Computed values

## Fm-3m TaC(100) on Fm-3m Cu(100), fit 4
r2SCAN+rVV10 results
ideal work of separation: 2.44 J m⁻²
minimum distance across the interface d$_{min}$: 1.99 Å
Φ(film) − Φ(substrate): -0.908 eV

## PbO (100)/Si$_{2}$N$_{2}$O (100) interface
r2SCAN+rVV10 results
minimum distance across the interface d$_{min}$: 2.41 Å

## Au(111) on MgO(001) (rock salt structure)
r2SCAN+rVV10 results
remark: this method failed a lab check: a work of adhesion's change between two substrates
ideal work of separation: 0.760 J m⁻²
adhesion work (no more than twice the surface energy of the metal): 0.762 J m⁻²
equilibrium wetting angle θ$_{eq}$: 112 degrees
experiment: Au on MgO: work of adhesion 0.67 J/m² ((100) face, solid metal particles, ultrahigh vacuum, HRTEM particle shape)

## R-3m LiRhO2(0001) on R-3c Al2O3(01-12)
r2SCAN+rVV10 with HSE06 band edges results
valence band discontinuity ΔE$_{v}$ (positive if higher in the film): 1.98 eV
conduction band discontinuity ΔE$_{c}$ (positive if higher in the film): -2.83 eV